| Formula | Space group | System | Functional | Remark | Result |
|---|---|---|---|---|---|
| orthorhombic Si2CN4 | Aea2, orthorhombic | +0.5% uniaxial strain along [010] | PBEsol | - | strain energy 0.364 meV atom⁻¹; uniaxial normal stress (compression negative) 1.758 GPa |
| Cs2PdF3Br | Amm2 | - | r²SCAN | doubtful | CBM effective mass 2.15 m₀ |
| rhombohedral Zr2HfS3Se3 | R3, rhombohedral | - | r²SCAN+D3(BJ) | - | cell length a 6.429 Å; unit cell dimension c 18.06 Å; ρ 5.350 g/cc; mean distance to the closest neighbouring atom 2.583 Å; shortest bond length from Se to its first coordination sphere 2.666 Å; first-shell Se bond distance (max.) 2.691 Å |
| Mn4Co3Ni | Amm2 | - | PET-OMat-S (machine-learned potential) | without LO-TO splitting | highest optical phonon frequency at Γ 319 1/cm |